First-principles data

[PET-OMat-S (machine-learned potential)] TiPdNiSn in F-43m, (110) facet, 6.6 Å film: γ_surf = 1.22 J/m2
[LDA] Sc6GaN7 in I4/mmm: E_form = -2.02 eV atom⁻¹